clean α-Al<sub>2</sub>O<sub>3</sub>(0001), surface Al atom (bonded to 3 O, and to O of the adsorbate; 0.3 Å above the adsorbate-free surface's top heavy atom) beside intact adsorbed MoOCl4, adsorbed at a surface density of 0.73 × 10¹⁴ per cm² | r²SCAN ΔSCF on r²SCAN+rVV10 geometries (remark: its lab check passed, but had no case like this; partly dissociated, with a bond stretched by over 18%; a bond of the surface opens) | core-level Al 2p3/2 binding-energy shift (relative to the substrate's own line): 0.12 eV | initial-state part of the Al 2p3/2 shift (relative to the substrate's own line): -0.14 eV | final-state (screening) part of the Al 2p3/2 shift (relative to the substrate's own line): 0.26 eV